Calculated properties

With B2GP-PLYP-D3(BJ)//ωB97X-D3(BJ), we obtain for the gas-phase DEA reaction GeF(OH)2 + e⁻ → Ge(OH)2⁻ + F (remark: not checked against measurements) a thermochemical onset at 0 K of 3.06 eV.

With RPBE, we obtain for GaAs (F-43m) (under a constant hydrostatic pressure of 8 GPa) a unit-cell parameter a of 5.594 angstrom. When GaAs (F-43m) is measured, a = 5.65 Å (unstrained).

Calculations on an O vacancy near the interface of Hf0.5Zr0.5O2/SiO2 on the Si(001) substrate (4.7 Å into the amorphous Hf0.5Zr0.5O2 from interface 3, the second interface of SiO2 with Hf0.5Zr0.5O2, at a site bonded to 2 Hf + 1 Zr, Fermi level at the VBM of Si, against O2 molecules) with HISS (remark: one site in one model; includes a wider rearrangement of the stack; not converged with the cell's size; a lower structure may be missing; not checked against measurements) yield an E_form(q = +2) of 4.42 eV.

Calculations on the band of the bend of OH bonded to Si (mixed with the Si-O stretch of OH bonded to Si; motion of the slab's own bonds; 4 modes per cell) at the reacting site before the step O-H* + SiMe2(NMe2)2 → O-SiMe2(NMe2)* + HNMe2 on (101) surface of α-cristobalite SiO2 with 4.9 Q³ silanols/nm² (1.6 nm² supercell) with r2SCAN+rVV10 (remark: such values missed their lab check in r2SCAN+rVV10) yield a harmonic frequency ω of the band's lowest-frequency mode of 949 cm^-1, an upper end of the band's harmonic frequency range of 983 cm^-1, a harmonic wavenumber for polarization perpendicular to the surface of 950 cm^-1 and a harmonic wavenumber for an electric field parallel to the surface of 962 cm^-1.

Calculations on the Si PKA in silicon (Si) (Fd-3m) (144-atom simulation box at 0 K, one trajectory at recoil energy 11.9 eV, 4 bonded Si neighbours, knock-on along [0.69 1 -0.38] at 54° to the direction towards one of them, Si atom 4.3 Å forward along the recoil axis and 1.2 Å off it) with r²SCAN (remark: not checked against measurements) yield a trajectory's peak potential energy above that of the defect-free crystal of 10.81 eV.

With LAK on r2SCAN geometries, we obtain for an In atom (bonded to 6 O at 2.04 to 2.59 Å) in amorphous InGaZnO4 of low density (5.53 g/cm³) (defect-free, quenched sample 4) (remark: such values missed their lab check, which had only other elements; a learned potential made the glass) a ¹¹⁵In quadrupolar coupling constant C_Q of -391 MHz.

With optB88-vdW//rev-vdW-DF2, we obtain for the H-transfer step from adsorbed CH3CH(CH3)OH to the Ru(0001) surface, CH3CH(CH3)OH* → CH3C(CH3)OH* + H* (remark: not checked against measurements) a reaction energy E_rxn, non-interacting separate adsorbates of -0.03 eV.

With r2SCAN with HSE06 band edges + a polaron self-interaction correction, we obtain for a lithium substitutional on hafnium (LiHf) in baddeleyite-type hafnia (dopant-favourable growth limit, (Δμ_Li, Δμ_Hf) = (-2.77, -9.21) eV with respect to the elements) (remark: not checked against measurements) a formation energy at the VBM for charge state -2 of 7.51 eV.

Calculations on an In atom (bonded to 4 O; to 5 O without the defect; 1.98 Å from the defect) at an O vacancy (charge 0; the missing O was bonded to 3 In; nearest metals In at 1.8 Å, In at 2.0 Å, In at 2.0 Å, Ga at 3.2 Å and In at 3.6 Å) in amorphous InGaO_x (In/Ga = 1/1) with LAK on r2SCAN geometries (remark: such values missed their lab check, which had only other elements; a learned potential made the glass) yield a ¹¹⁵In quadrupolar coupling constant C_Q of 221 MHz.

With HSE06-D3(BJ) on r2SCAN+rVV10 geometries, we obtain for one Cl atom on free-standing graphene with a six-atom hole (one ring) whose 6 rim atoms each carry one H (remark: r2SCAN+rVV10 missed the one such barrier measured; partly strain, at r2SCAN+rVV10's lattice constant) an activation barrier for migration from the landing site through the 2D layer of 1.64 eV, a saddle-point energy for passage through the sheet relative to the isolated atom of 0.20 eV and an energy relative to ½ Cl2 (at the transition state for passing through) of 1.52 eV.

Calculations on the gas-phase ion-pair formation e⁻ + VO(OMe)3 → VO(OMe)2⁻ + OCH3⁺ (rearranged) + e⁻ with B2GP-PLYP-D3(BJ)//ωB97X-D3(BJ) (remark: not checked against measurements) yield a thermochemical onset at 0 K of 10.42 eV.

Calculations on the reaction CH4* → CH3* + H* on Al-terminated θ-CuAl2(001) precovered with 4.1 CH3 per nm² (1.46 nm² surface supercell) with rev-vdW-DF2 (remark: not checked against measurements; the surface itself rearranges) yield a reaction energy E_rxn, non-interacting separate adsorbates of 0.20 eV.

Calculations on the Ta(C2H5)I4* + H* -> TaI4* + C2H6* step on the Al-terminated Al3Ta(110) slab with RPBE//rev-vdW-DF2 (remark: this method puts whole depositions too far uphill) yield a reaction energy E_rxn, non-interacting separate adsorbates of -2.02 eV.

With r²SCAN, we obtain for palladium diffusing interstitially in monoclinic zirconium dioxide (P2_1/c) (path: the lowest for long-range travel within one plane, charge 0) (remark: not checked against measurements) a migration barrier of 2.38 eV, a volume of migration, defined as +∂Em/∂p of 11.0 Å^3, a slope of migration energy vs. tensile biaxial strain in the (001) plane of -123 meV/% and a dE_m/dε (uniaxial stress ∥ [100], tensile ε > 0) of -34 meV/%.

Calculations on one impact of a neutral 4 eV Xe atom on bare Pt(111) slab (incident angle 45° (0° = normal), undeflected path 0.92 Å from one Pt and 1.05 Å from a second, both in the top layer, sample at 0 K, depths referenced to the topmost host atom, negative outward) with r2SCAN molecular dynamics (remark: one trajectory, not a mean) yield a distance of the incident particle from the nearest target atom 154.1 fs into the simulation of 2.24 angstrom, a distance of the incident particle from the nearest target atom 178.1 fs into the simulation of 2.49 angstrom, a distance of the incident particle from the nearest target atom 214.1 fs into the simulation of 3.09 angstrom, a distance of the incident particle from the nearest target atom 250.1 fs into the simulation of 3.56 angstrom, a distance of the incident particle from the nearest target atom 322.1 fs into the simulation of 4.22 angstrom and a distance of the incident particle from the nearest target atom 358.1 fs into the simulation of 4.60 angstrom.

With r2SCAN on r2SCAN+rVV10 geometries, we obtain for an F atom (in F3Si; bonded to Si; one of 3 alike) of reacted SiF4 (split into F3Si (on Si) and F (on Si)) on bare NiSi(010), in the setting Pnma, whose b is the shortest axis (coverage 0.89 per nm²) (remark: the thin slab distorts; the surface is metastable, as it has a lower form; other products may be lower) a Bader charge on F in the ground state of -0.85 e, a final-state Bader charge of F, including the core-hole charge of -0.05 e, an adsorbate Bader electron gain in the core-hole state (overstates charge transfer) of 0.54 and a highest minus lowest initial-state F 1s core-level shift (CLS) among like atoms of 0.16 eV.

Calculations on isolated Ru(ads) on biaxially strained Mo(110) (ε = −1.5%, compressive) with RPBE (remark: the same calculation in r2SCAN+rVV10 missed its lab check on metal adatoms) yield an adsorption energy relative to the free atom (negative = bound) of -5.757 eV.

With HSE06, we obtain for hydrogen at an interstitial site (H(i)) in cubic yttria (charge 0, spin 1/2, about C3 symmetry, nucleus: Y with 6 O at 2.25 to 2.32 Å, 4.14 Å from the atom with the most spin, mean of 3 alike) (remark: this charge is never the stable one; the isotropic part lacks core polarization) a ⁸⁹Y isotropic hyperfine coupling constant of -0.18 MHz and an anisotropic ⁸⁹Y hyperfine parameter b (A∥ = a + 2b) of -0.17 MHz.

With LAK on r2SCAN geometries, we obtain for an O atom (bonded to 3 In and 1 Zn; 2.59 Å from the defect) at interstitial H (charge -1; as H on metal; nearest metals Zn at 1.7 Å, Zn at 1.9 Å, In at 2.2 Å, Zn at 2.7 Å and Ga at 3.5 Å) in a-InGaZnO (In:Ga:Zn = 1:1:2) (remark: such values missed their lab check; a learned potential made the glass; usually not the lowest form at this charge) a ¹⁷O C_Q of -2.50 MHz.

With r²SCAN, we obtain for intermetallic ScCu2 (I4/mmm) (remark: not checked against measurements) an aa component of the squared intraband plasma frequency, (ħω_p,aa)² of 24.6 eV² and a squared Drude plasma frequency (ħω_p)² along c of 17.4 eV².

Calculations on an O atom (neighbours Ga at 1.85 Å (which has 4 O), In at 2.03 Å (5 O), In at 2.08 Å (5 O); 3.81 Å from the defect) at interstitial H (charge -1; as H on metal; nearest metals Zn at 1.7 Å, In at 1.9 Å, Ga at 2.4 Å, Zn at 3.2 Å and In at 3.3 Å) in a-InGaZnO (In:Ga:Zn = 3:1:2) with r²SCAN (remark: not checked against measurements; a learned potential made the glass; usually not the lowest form at this charge; without the cell's charged background, about 0.2 eV higher per unit of positive charge; with the core hole its sign may differ) yield an initial-state O 1s core-level binding energy shift relative to the O average in the defect-free film of 0.09 eV and an initial-state O 1s core-level shift (CLS) from the same atom's binding energy in the pristine structure of -0.34 eV.

With PBEsol on HSE06 geometries, we obtain for a nickel substitutional on gallium (NiGa) in gallium(III) nitride (GaN) (net charge -1, spin quantum number 1, approx. C1 local symmetry) a sum of Ga atomic spin populations of 0.05 electrons, a sum of N atomic spin populations of 0.49 electrons and a sum of Ni atomic spin populations of 1.46 electrons.

Calculations on the reaction RhCl(CO)2* → Rh(CO)2* + Cl* on Rh(111) precovered with 9.9 O per nm² (1.01 nm² cell) with rev-vdW-DF2 (remark: this method missed its lab check on clean surfaces' barriers; the layer rearranges into a higher form than its reference, and a lower one may exist; the search may have missed a lower arrangement of the layer) yield an Ea from the adsorbed reactant of 0.69 eV, an activation energy of the reverse reaction from the separately adsorbed products of 0.15 eV, an Ea,app (from the gas-phase reactant) of -1.26 eV and a ΔEa,app (covered − clean), with gas-phase reference states of 2.08 eV.

With rev-vdW-DF2, we obtain for Hf replacing one Ni atom at a depth of 0.7 Å in Ni-terminated δ-Ni2Si(100) (lattice parameters b < a < c) (remark: this method missed its lab check on pure metals; reference state: a whole plane shifted sideways, so it may depend on the slab's size) an energy change on moving the impurity to this site from an equivalent site 3.8 Å below the surface of -0.35 eV.